First-principles data

AlCuScZn (F-43m, no. 216) by HSE12 -> volume 16 A^3/atom
CaLi2SiTe4 (I-42m) by TASK -> electron effective mass 0.33 m_0